Simulation summary

| Formula | System | Functional | Remark | Effective activation Gibbs energy at 25 °C (maximum rise above the lowest preceding minimum, reactants included) [kJ mol⁻¹] | log10(k_Eyring/s⁻¹) per bond at 25 °C with 1 mol/L etchant |
|---|---|---|---|---|---|
| aqueous OH⁻ attack breaking the Si-O bond of SiH2(GeH3)-OH (SiGe cluster model) | microsolvated by 3 extra waters, 1 mol/L etchant, associative route | DLPNO-CCSD(T)/CBS//B3LYP-D4 plus ωB97M-V/SMD solvation | this method missed its lab check | 65.5 | 1.3 |